{"formula": "CrGeSbO₆", "sg": "P4₂nm", "xc": "r2SCAN+U and HSE06", "clamped-ion dielectric permittivity ε(∞)": 4.24, "ionic dielectric constant": 6.92, "refractive index": 2.06, "Δn": 0.130, "sub-bandgap reflectance": 0.120, "clamped-ion polarisability [Å³ per formula unit]": 11.5}
{"formula": "InAlP₂Se₈", "sg": "P222", "xc": "HSE06", "clamped-ion dielectric permittivity ε(∞)": 4.84, "refractive index": 2.20, "Δn": 0.079, "sub-bandgap reflectance": 0.140, "clamped-ion polarisability [Å³ per formula unit]": 48.1}
{"formula": "KV(SO₄)₂", "sg": "R3̄", "xc": "r2SCAN+U and HSE06", "clamped-ion dielectric permittivity ε(∞)": 2.70, "ionic dielectric constant": 4.47, "refractive index": 1.64, "Δn": 0.059, "sub-bandgap reflectance": 0.059, "clamped-ion polarisability [Å³ per formula unit]": 13.6}
{"formula": "Rb2KScF6", "sg": "I4/m", "xc": "r2SCAN", "clamped-ion dielectric permittivity ε(∞)": 2.06, "ionic dielectric constant": 5.78, "refractive index": 1.44, "Δn": 0.006, "sub-bandgap reflectance": 0.032, "clamped-ion polarisability [Å³ per formula unit]": 11.3}
{"formula": "Lu₂CuO₄", "sg": "I4/mmm", "xc": "HSE06", "clamped-ion dielectric permittivity ε(∞)": 4.55, "refractive index": 2.13, "Δn": 0.278, "sub-bandgap reflectance": 0.131, "clamped-ion polarisability [Å³ per formula unit]": 10.6}
{"formula": "CaMn(CO₃)₂", "sg": "R3̄", "xc": "HSE06", "clamped-ion dielectric permittivity ε(∞)": 2.78, "refractive index": 1.67, "Δn": 0.189, "sub-bandgap reflectance": 0.062, "clamped-ion polarisability [Å³ per formula unit]": 9.98, "experiment": "refractive index 1.727 (kutnohorite, at 589 nm, in the basal plane), size of the birefringence 0.19 (kutnahorite, at 589 nm)"}
{"formula": "K5CuAs2", "sg": "P63/mmc", "xc": "HSE06", "clamped-ion dielectric permittivity ε(∞)": 5.24, "refractive index": 2.29, "Δn": 0.350, "sub-bandgap reflectance": 0.154, "clamped-ion polarisability [Å³ per formula unit]": 36.5}
{"formula": "AsPO₄", "sg": "P2₁/m", "xc": "r2SCAN and r2SCAN+rVV10", "remark": "has imaginary modes", "clamped-ion dielectric permittivity ε(∞)": 3.35, "refractive index": 1.83, "Δn": 0.265, "sub-bandgap reflectance": 0.086, "clamped-ion polarisability [Å³ per formula unit]": 7.91, "maximum polar LO phonon wavenumber [cm-1]": 1230}
{"formula": "hexagonal K₃Bi", "sg": "P6₃/mmc", "xc": "r2SCAN and r2SCAN+rVV10", "clamped-ion dielectric permittivity ε(∞)": 7.21, "ionic dielectric constant": 4.63, "refractive index": 2.69, "Δn": 0.169, "sub-bandgap reflectance": 0.209, "clamped-ion polarisability [Å³ per formula unit]": 28.4}
{"formula": "Bi₅Nb₃O₁₅", "sg": "Pnc2", "xc": "HSE06", "clamped-ion dielectric permittivity ε(∞)": 5.25, "refractive index": 2.29, "Δn": 0.095, "sub-bandgap reflectance": 0.154, "clamped-ion polarisability [Å³ per formula unit]": 45.3}
{"formula": "Na₁₀EuSn₁₂", "sg": "I4̄3m", "xc": "r2SCAN and PBEsol+U", "clamped-ion dielectric permittivity ε(∞)": 15.1, "ionic dielectric constant": 5.24, "refractive index": 3.88, "Δn": 0.000, "sub-bandgap reflectance": 0.348, "clamped-ion polarisability [Å³ per formula unit]": 139}
{"formula": "MnIn₂TeO₈", "sg": "Cmmm", "xc": "r2SCAN+U and HSE06", "clamped-ion dielectric permittivity ε(∞)": 4.90, "ionic dielectric constant": 10.2, "refractive index": 2.21, "Δn": 0.416, "sub-bandgap reflectance": 0.143, "clamped-ion polarisability [Å³ per formula unit]": 19.0}